[DFT (PBEsol)] double perovskite MgLa₂GeO₆, neutral Mg_La, 30-atom cell, from the pure elements: formation energy = 5.38 eV
[r2SCAN meta-GGA] Hf₂ZrNbN₄ in I4̄m2, #119, neutral Nᵢ, 32-atom cell, from the pure elements (remark: doubtful): formation energy = 2.99 eV
[DFT (PBEsol)] Sc₃ZrSn₂N₂ in P3m1, #156, neutral V_Sn (next to 3 Sc, 6 Sn and 3 Zr), 32-atom cell, from the pure elements: formation energy = 2.45 eV
[r2SCAN meta-GGA] AgAl₇ in R3̄m, #166, neutral V_Al (site 2 of 4), 32-atom cell, Ag-rich: formation energy = 0.88 eV
[MACE-MPA-0 (machine-learned potential)] Ru6IrAg in P4/mmm, neutral O interstitial, 32-atom cell, from the pure elements: formation energy = 0.25 eV
[DFT (PBEsol)] TaRh₂ in P6₃/mmc, #194, neutral V_Ta, 36-atom cell, Rh-rich: formation energy = -1.25 eV
[WC] V₂MoRu in P4/mmm, #123, neutral vanadium-on-Ru antisite, 32-atom cell, from the pure elements (remark: doubtful: it includes the strain energy of another functional's geometry): formation energy = 0.30 eV
[HSE06 hybrid DFT] Nb₅Mo₅Si₆ in P1, #1, neutral Nᵢ, 32-atom cell, from the pure elements (remark: doubtful: it includes the strain energy of another functional's geometry): formation energy = 1.06 eV
[rVV10] SnPt₂S₄Se₂ in P3m1, #156, neutral V_S (site 4 of 4), 36-atom cell, from the pure elements: formation energy = 2.12 eV
[HSE06 hybrid DFT] zircon-type LuCrO₄, neutral V_Cr, 36-atom cell, from the pure elements (remark: doubtful: it includes the strain energy of another functional's geometry): formation energy = 12.52 eV
[PET-OMat-S (machine-learned potential)] Y₆Ga₂Al in P6̄2m, #189, neutral V_Y (12-fold site), 27-atom cell, from the pure elements: formation energy = 1.23 eV
[r2SCAN+SOC] BaAgZn2 in R3m, neutral Zn-on-Ag antisite, 32-atom cell, from the pure elements (remark: doubtful: it includes the strain energy of another functional's geometry): formation energy = -0.05 eV